We ran HSE06 on the point defect As_O in monoclinic HfO2 (3-fold Hf-coordinated O site, mean distance 2.08 Å, total magnetic moment 0 μB for q = +1 and 1 μB for q = 0) (remark: it has rearranged away from the named sites; one charge is never the lowest (negative U); the host also self-traps holes; such values missed their lab check) and found that its emission width at 0 K (hole capture at charge 0) is 0.46 eV.
We ran HISS on the point defect V_O in monoclinic ZrO2 (O sublattice position coordinated by 4 Zr atoms, mean separation 2.21 Å, total spin magnetization 1 μB (charge state +1), 0 μB (charge state 0), metastable state of the +1 defect) (remark: such values missed their lab check) and found that its emission width at 0 K (electron capture at charge +1) is 0.51 eV.
We ran DD-r²SCAN on As on Si's site next to interstitial H in α-quartz SiO2 (space group P3221) (net spin 1 μB at charge -1 and 0 μB at charge -2, in a metastable form at charge -2) (remark: it has rearranged away from the named sites; one charge is never the lowest (negative U); the pair isn't bound at some charges; such values missed their lab check) and found that its emission width at 0 K (hole capture at charge -2) is 0.55 eV.
We ran HISS on the V_O–V_O pair in monoclinic Ga2O3 (at O sites with 3 Ga neighbors (average 1.91 Å) and 3 Ga neighbors (average 1.87 Å), spin moment 0 μB in the +2 charge state and 1 μB in the +1 charge state) (remark: one charge is never the lowest (negative U); the host also self-traps holes; such values missed their lab check) and found that its emission width at 0 K (hole capture at charge +1) is 0.49 eV.